Q: What does ωB97M-V/C-PCM//B3LYP-D4 give for the breaking of the silicon-silicon bond in SiF3-SiH3 (a molecular model of silicon) by the HF2⁻ ion in water (extra explicit waters: 3, etchant: 1 M, mechanism: associative) (remark: this method missed its lab check)?
A: The ΔG of the reactant complex vs. separated reactants (25 °C) is 18.3 kJ/mol, the G_rel of the 1st intermediate (adduct, T = 25 °C, referenced to separated reactants) is -10.7 kJ/mol, the free energy of the second transition state (Si–F bond formation and hydrogen transfer) with respect to the isolated reactants at 25 °C is 9.5 kJ/mol, the G_rel of intermediate 2 (adduct, 25 °C, reference: reactants at infinite separation) is 3.1 kJ/mol, the Gibbs energy of the third transition state relative to the separated reactants (Si-Si breaks and H transfer, 25 °C) is 53.4 kJ/mol and the ΔG of the product complex vs. separated reactants (25 °C) is -154.0 kJ/mol.

Q: What does ωB97M(2)//PBE0-D3(BJ) give for the gas-phase reaction ScCp2(NCO) → ScCp2 + NCO (remark: not checked against measurements)?
A: The DH_298 (bond dissociation enthalpy) is 502.3 kJ/mol.

Task: estimate the harmonic transition-state theory on RPBE//rev-vdW-DF2 result for SiH3CH3_ads → SiH2CH3_ads + H_ads on silicon-terminated tetragonal WSi2(112).
Answer: log10 of the reverse rate constant in s⁻¹ at 300 °C, per site at unit coverages -1.4 and log10 of the reactive sticking probability at 300 °C -8.2

Q: What does RPBE give for [1-100] symmetric tilt grain boundary with (11-26) boundary plane in hcp Re (remark: not checked against measurements)?
A: The work of separation into two free surfaces is 4.84 J m⁻².

Q: What does r2SCAN+rVV10 give for F2 adsorbate on non-crystalline SiO2 with an areal density of 4.1 OH groups per nm² (molecular adsorption, coverage 0.69 nm⁻²) (remark: one small patch, and a learned potential made the glass; the surface is metastable, as it has a lower form; at best metastable, as a reacted form is lower in r2SCAN+rVV10)?
A: The shortest O-H···F hydrogen bond length, from surface H to acceptor F is 1.87 Å and the largest change in F–F bond distance upon adsorption is 0.121 Å.

Q: What does r2SCAN with a full core hole give for a hydroxyl's O at interstitial H (charge +1) in amorphous In2O3 (remark: such values missed their lab check; a learned potential made the glass; some sites aren't minima in HSE06; some sites include a lasting rearrangement of the glass)?
A: The photon energy at which the O K-edge absorption cross-section rises to 0.25 Mb (mean of 16 sites, 1 eV broadening, calibrated on the experimental ZnO peak) is 533.16 eV, the min E_onset of the O K edge (16 sites, σ_abs = 0.25 Mb, broadening 1 eV, aligned to exp. ZnO peak) is 532.54 eV, the O K-edge XAS leading-edge position at a cross section of 0.25 Mb, maximum over 16 absorbing sites, with 1 eV broadening and energies calibrated to the measured ZnO peak is 533.76 eV, the 1σ width of the distribution of O K-edge absorption onset energies over 16 sites is 0.34 eV, the 4-site average of the K-shell photoabsorption threshold Eth of O in 2-fold In coordination (0.25 Mb crossing, 1 eV smearing, calibrated to the experimental ZnO peak position) is 532.78 eV and the 11-site average of the K-shell photoabsorption threshold Eth of O in 3-fold In coordination (0.25 Mb crossing, 1 eV smearing, calibrated to the experimental ZnO peak position) is 533.28 eV.

Task: estimate the r2SCAN+rVV10//rev-vdW-DF2 result for adsorbed Al(N(CH3)2)(CH3) on γ-TiAl(110) with Al termination (remark: the same calculation in rev-vdW-DF2 missed its lab check; the slab's lower magnetic state isn't used).
Answer: ΔEf [Al(s), CH4(g), NH3(g), H2(g) reference] 0.59 eV

Task: estimate the r2SCAN ΔSCF on r2SCAN+rVV10 geometries result for a C atom (bonded to 2 N, and to Hf of the surface) of intact adsorbed 1,3-dimethylimidazol-2-ylidene on hydroxyl-covered monoclinic HfO2(-111) with OH densities of 2.3 nm⁻² (terminal) and 2.3 nm⁻² (bridging) (adsorbate coverage of 0.76 per nm²) (remark: not checked against measurements).
Answer: core-level C 1s binding-energy shift (relative to C bonded to 2 N in gaseous IMe) 0.91 eV, initial-state part of the C 1s shift (relative to C bonded to 2 N in gaseous IMe) 2.21 eV and final-state (screening) part of the C 1s shift (relative to C bonded to 2 N in gaseous IMe) -1.30 eV

Q: What does DFT (r2SCAN) give for wz-GaN with a cation-site Fe concentration of 25% (single-domain, fully relaxed Ga36Fe12N48 supercell, one special quasi-random structure) (remark: not checked against measurements; the gap is narrow, which makes responses unsure; an electronic state is unsure)?
A: The piezoelectric modulus e33 is 0.75 C/m2, the piezoelectric modulus e31 is -0.38 C/m2, the piezoelectric modulus e15 is -0.21 C/m2 and the e31,f piezoelectric coefficient of a substrate-clamped film is -0.62 C/m2.

Task: estimate the r2SCAN on r2SCAN+rVV10 geometries result for a surface O atom (bonded to 3 Zr; 1.9 Å below the surface's top heavy atom; one of 3 alike) of fluorinated (-111) face of monoclinic-phase ZrO2 carrying 18.0 fluorine atoms per square nanometer (remark: the surface is metastable, as it has a lower form).
Answer: Bader charge on O in the ground state -1.26 e and Bader charge on O in the core-hole state, including the charge of the hole -0.78 e

Q: What does RPBE on r2SCAN geometries give for an Rh atom occupying an Ru site in amorphous Ru50Ta50 (average over sites) (remark: not checked against measurements; a learned potential made the glass; only 2 sites gave a value; sites were chosen for an easy hop of the host's atom)?
A: The vacancy binding energy, Eb, with a neighbouring Ru vacancy (positive if attractive) is 0.08 eV and the migration barrier into a neighboring Ru vacancy is 0.61 eV.

Task: estimate the B2GP-PLYP-D3(BJ)//ωB97X-D3(BJ) result for the gas-phase dissociative electron attachment e⁻ + MoCl(NCMe) → MoCl⁻ + MeCN (NCMe: acetonitrile) (remark: not checked against measurements; a ground state's spin is unsure).
Answer: 0 K thermochemical limit for the reaction 0.38 eV

Task: estimate the PBEsol on r2SCAN geometries result for interstitially incorporated Ir in amorphous Cu50Zr50 (inserted into the largest voids, then relaxed, average over sites) (remark: not checked against measurements; a learned potential made the glass).
Answer: insertion energy relative to bulk Ir -1.13 eV

Task: estimate the DFT (r2SCAN) result for an In atom (bonded to 6 O; to 5 O without the defect; 2.64 Å from the defect) at an O vacancy holding one H (charge +1; as H on metal; the missing O was bonded to 3 In and 1 Ga; nearest metals In at 1.9 Å, In at 2.5 Å, In at 2.6 Å, Ga at 2.7 Å and Zn at 3.0 Å) in non-crystalline In–Ga–Zn oxide with [In]:[Ga]:[Zn] = 1:2:1 (remark: such values missed their lab check, which had only other elements; a learned potential made the glass; includes a lasting rearrangement of the glass; the sign means little, as η is near 1).
Answer: QCC C_Q for In-115 -191 MHz and EFG asymmetry parameter η 0.96

Task: estimate the transition-state theory on r2SCAN+rVV10 result for H2O adsorbed on a full inhibitor layer of trichloro(propyl)silane (bound by Si(nPr)Cl3 → SiC3H7Cl2* + Cl*; 2.0 per nm²) on bare Cu(111) (1.48 nm² cell) (remark: this method missed its lab check on layers' densities and losses; includes a rearrangement of the surface).
Answer: 150 °C rate constant for desorption as the intact molecule, as log10(k/s⁻¹) 12.6

Q: What does B2GP-PLYP-D3(BJ)//ωB97X-D3(BJ) give for the gas-phase dissociative ionization e⁻ + Ta(NtBu)Br3 → TaBr3 + NtBu⁺ (rearranged) + 2 e⁻ (remark: not checked against measurements; a ground state's spin is unsure)?
A: The 0 K thermochemical limit for the reaction is 12.85 eV.

Task: estimate the ωB97M-V//ωB97X-D3(BJ) result for gaseous NiCl (name: nickel monochloride) (remark: not checked against measurements; the double hybrid and the other functionals disagree; a ground state's spin is unsure; not a one-electron transition, so may not be a spectrum's first strong band).
Answer: negative-ion vertical detachment energy 1.54 eV

Q: What does ωB97X-D3(BJ) give for gaseous CoCp(CO)(NH3) (name: ammine(carbonyl)(cyclopentadienyl)cobalt) (remark: a ground state's spin is unsure)?
A: The shortest distance from the central cobalt atom to a ligand carbon atom is 1.817 Å, the longest Co–C distance from the central atom to a ligand is 2.274 Å, the Co–N distance is 2.201 Å, the C–Co–Ct angle (Ct = cyclopentadienyl centroid) is 128 °, the C–Co–N angle is 104 ° and the ∠(Cp_cent–Co–N) is 126 °.

Q: What does HSE06 on r2SCAN geometries give for an O atom (bonded to 1 In, 1 Ga and 1 Zn; to 2 In, 1 Ga and 1 Zn without the defect; 2.94 Å from the defect) at an O vacancy (charge +2; the missing O was bonded to 2 In and 2 Zn; nearest metals In at 2.0 Å, Zn at 2.2 Å, Zn at 2.3 Å, Ga at 3.4 Å and Ga at 3.8 Å) in a-InGaZnO4 (low density, 5.24 g/cc) (remark: such values missed their lab check; a learned potential made the glass; includes a lasting rearrangement of the glass; the sign means little, as η is near 1)?
A: The ¹⁷O quadrupolar coupling constant C_Q is 2.61 MHz.

Task: estimate the harmonic transition-state theory on RPBE//rev-vdW-DF2 result for the SiCl3N(CH3)2* → N(CH3)2* + SiCl3* step on Si-terminated RhSi(011), MnP prototype, with b < a < c (remark: further bonds break past the saddle).
Answer: log10 of the reverse rate constant in s⁻¹ at 300 °C, per site at unit coverages -2.1 and log10 of the reactive sticking probability at 300 °C -16.2

Q: What does DD-PBE0 give for interstitial O in amorphous In-Ga oxide (In:Ga = 3:1) (at a site where it rests at charge 0 as a peroxide ion, with O bonded to In at 2.18 Å, In at 2.20 Å, In at 2.37 Å, and O bonded to Ga at 2.14 Å, In at 2.19 Å) (remark: a learned potential made the glass; not checked against measurements, and a related check on crystals missed; a single hole may be bound too weakly; one site in one model)?
A: The Ec − ε(0/1−) is 0.02 eV, the Ec − ε(1−/2−) is 1.60 eV, the acceptor ionization energy (0/1−) is 3.00 eV and the ε(1−/2−) − Ev is 1.42 eV.

Task: estimate the r2SCAN-D4//ωB97X-D3(BJ) result for the reactant-side complex in the gas-phase protolytic ligand exchange NbCl5 + (CH3)3CNH2 → Nb((CH3)3CNH)Cl4 + HCl (total electron spin 0) (remark: not checked against measurements).
Answer: H(298 K) − ΣH(free reactants, 298 K) -109.3 kJ/mol

Q: What does ωB97M-V/SMD//B3LYP-D4 give for hydrolytic Si–O cleavage facilitated by aqueous F⁻ in a Si(OSiH3)F2-OSiH3 cluster representing SiO2 (extra explicit waters: 3, etchant: 1 M, mechanism: associative) (remark: this method missed its lab check)?
A: The ΔG of the product complex vs. separated reactants (25 °C) is 22.8 kJ/mol.

Task: estimate the DFT (r2SCAN) result for Al substituting for Sc at the coincidence interface of Al3Sc(111) with Ta-terminated WC-type TaN(0001) (one antisite atom per 0.87 nm², matched at 1:4 surface cells, rotated by 0°, TaN strained by -1.6% and -1.6%) (remark: this method missed its lab check; an idealized interface, with no sites tried inside the TaN; the host has moments that may be an artifact; the conductor would break within itself first).
Answer: negative of the Rice–Wang embrittling potency for an antisite atom on the TaN fracture surface 0.52 eV and ΔW_sep/A, antisite atom on the TaN fracture surface 0.10 J m⁻²

Q: What does r2SCAN + T-matrix and Boltzmann transport give for the point defect Co_Al in AlN (q = -1, 3 unpaired e⁻, directional avg., excl. free-carrier scattering) (remark: this method missed its lab check on dopants that give free carriers; the defect's scattering is probably a little low; leaves out scattering by the defect's spin or reorientation)?
A: The threshold defect concentration (10% decrease in lattice thermal conductivity κ_lat, 300 K) is 5.2e+18 cm⁻³ and the threshold defect concentration (50% decrease in lattice thermal conductivity κ_lat, 300 K) is 9.4e+19 cm⁻³.

Task: estimate the r2SCAN+rVV10 result for the 2×1-reconstructed Si0.5Ge0.5(100) surface, one H on each dimer atom, after it has adsorbed 0.8 HCl per nm² (cell area 1.23 nm²) (remark: a rebuilt layer, which a real surface needn't reach; one random arrangement of the alloy).
Answer: Bader charge state (average net charge) of newly added H attached to 1 Si -0.67 e and average H–Si bond length of added H bonded to 1 Si 1.494 Å

Task: estimate the r2SCAN+rVV10 with PBEsol's Born charges and ε∞ result for rutile TiO2 with 2 Ti replaced by Er and 1 oxygen vacancy in a supercell of 16 formula units (most stable configuration found, fully relaxed cell, P1 symmetry, parent rutile axes a ≤ b, monodomain response at 0 K and fixed strain) (remark: this method missed its lab check; the rutile cell can't hold a distortion that may lower it; the field probably drives it into or near another form; the cell is polar, so this may be a frozen ferroelectric's response; undoped rutile TiO2 comes out much too soft).
Answer: εr along c between E = −1 and +1 MV/cm 194, field-induced polarization at 1 MV/cm along c (stiffer field polarity) 10.47 μC cm⁻², electrostatic energy density stored under a c-axis field of 1 MV/cm in the stiffer sense 4.98 J/cm³, ΔPc at 1 MV/cm (E ∥ c, softer sense) 23.66 μC cm⁻² and c-axis energy storage density (ESD) at 1 MV/cm for the softer polarity 11.34 J/cm³

Task: estimate the r2SCAN ΔSCF result for an O atom (bonded to 3 Hf at 2.04 to 2.12 Å; 2.8 Å from the defect's centre; 4.5 Å into the monoclinic HfO2(010) from the electrode's outer plane) at Cl on O's site (2.1 Å into the monoclinic HfO2(010) from the electrode's outer plane) in a stack of W(110)/m-HfO2(010)/W(110) (+5.6 O/nm²) (remark: atoms' shifts narrowly missed their lab check; one small model of the interface; includes a wider rearrangement of the stack; atoms move off their sites; the oxide's binding energies are probably too high).
Answer: O 1s BE (vs. EF, calibrated to one measured line) 530.98 eV

Task: estimate the PBE0-D3(BJ)//ωB97X-D3(BJ) result for the electron-impact fragmentation of TiHCl3 gas into the cation TiHCl2⁺ and the atomic anion Cl⁻ (remark: not checked against measurements; a ground state's spin is unsure).
Answer: 0 K thermochemical limit for the reaction 9.29 eV

Task: estimate the PBE0-D3(BJ) on r2SCAN+rVV10 geometries result for one Ar atom in amorphous Si2N2O (at one cell's bottleneck, in a ring of 6 Si, 5 N and 1 O atoms, centred 1.56 Å from the nearest atom of the undisturbed glass, closest contact Ar to O 2.23 Å) (remark: not checked against measurements; a learned potential made the glass).
Answer: overall permeation barrier along the optimal minimum-energy path (MEP) through the glass, referenced to the isolated gas species 6.02 eV

Q: What does HSE06 on r2SCAN+rVV10 geometries give for a bilayer heterojunction with a WS2 top layer and a polar CuInP2Se6 bottom layer ((2×2)/(1×1) heterostructure, polar layer lattice-matched by strain and polarized away from the WS2 on its Cu-free face) (remark: not checked against measurements)?
A: The valence band maximum relative to the vacuum above (at Γ in the supercell's folded zone) is -6.123 eV, the layer-resolved VBM weight (layer 1, numbered bottom to top) is 5 %, the layer-resolved VBM weight (layer 2, numbered bottom to top) is 95 %, the CBM at Γ of the folded supercell Brillouin zone, referenced to the top vacuum level is -4.193 eV, the proportion of the conduction-band-edge state localised in layer 1 from the bottom is 98 % and the proportion of the conduction-band-edge state localised in layer 2 from the bottom is 2 %.

Q: What does harmonic transition-state theory on r2SCAN+rVV10//rev-vdW-DF2 give for the dissociation step *CCHCCHC → *CCHC + *CHC on O/Ru(0001) with 9.8 O atoms per nm² already on the surface (A = 1.02 nm²) (remark: the same calculation in rev-vdW-DF2 missed its lab check on clean surfaces' barriers; the layer rearranges into a higher form than its reference, and a lower one may exist; no saddle was found on the path)?
A: The decadic logarithm of the forward rate coefficient in s⁻¹ at 200 °C is -4.1, the decadic logarithm of the forward rate coefficient in s⁻¹ at 300 °C is -1.0, the decadic logarithm of the forward rate coefficient in s⁻¹ at 400 °C is 1.3 and the log10 of the reverse rate constant in s⁻¹ at 300 °C, per site at unit coverages is 3.0.